First-principles data

Compound  Symmetry  Case  Method  Result
triclinic BaMg₁₁Zn  P1̄, no. 2  neutral Zn(Mg) defect (next to 8 Mg and 2 Zn), 26-atom host supercell, chemical potentials taken from the elemental phases  r²SCAN  ΔEf -0.1 eV
L12 CrNi₃  -  Mo(Cr) defect, on 1 of 8 sublattice sites  PBEsol  substitution energy E_sub 0.0 eV
orthorhombic TiGe  Cmcm, no. 63  (001) face, 9.2 Å thick layer  r²SCAN  average nearest-neighbor distance ⟨dNN⟩ 2.553 Å; slab thickness between the outermost nuclei 7.728 Å; smallest interatomic separation 2.524 Å
Ba₂MgAsSb  -  thin (100)-oriented layer, ca. 10 Å thick, in the ordered crystal's own setting, outermost Ba sites occupied by Sr  HSE12s  electron affinity 2.7 eV
cubic Cr₂GaSe₄  Fd3̄m, no. 227  neutral Se(Ga) defect, simulation box of 28 atoms  r²SCAN  DOS near EF (about ±0.4 eV) 0.295 states/eV per atom; near-EF spin polarization 45.10 %; net μ_spin per cell 24.56 Bohr magnetons; maximum spin magnetic moment on a single atom 3.239 Bohr magnetons
rhombohedral LiCrSe₂  R3̄m, no. 166  (112̄0) face, 7.3 Å thick layer  SevenNet-l3i5 (machine-learned potential)  surface energy γ 0.6 J/m²
L12 TaRh₃  -  (111) face, 11.1 Å thick layer  optPBE-vdW  DOS near EF (about ±0.2 eV) 0.839 states/eV per atom
tetragonal Ta₅Mo₄  I4/mmm, no. 139  (100) face, 14.5 Å thick layer  HSE06  WF 4.0 eV